{"formula": "MoSSe", "case": "2D sheet", "xc": "DFT-PBE", "remark": "doubtful", "VBM depth below vacuum [eV]": 6.00}
{"formula": "NbWReS6", "case": "sheet", "xc": "DFT (LDA)", "VBM depth below vacuum [eV]": 5.98}